Q: What does ωB97M-V without VV10//ωB97X-D3(BJ) give for gaseous Co(allyl)(CO)2 (name: (allyl)dicarbonylcobalt)?
A: The net dipole moment is 1.92 D.

Task: estimate the rev-vdW-DF2 result for O2 on RuAl(100) with Al termination and an O precoverage of 16.7 per nm² (simulation cell of 1.07 nm² in the surface plane) (remark: the surface itself rearranges; the layer rearranges into a lower form than its reference; it may split as it lands; the layer has a lower arrangement that the search missed).
Answer: net adsorbate charge (Bader partitioning of the electron density) -1.73 e, ΔΦ_ads 0.18 eV and highest harmonic wavenumber of the adsorbate 733 1/cm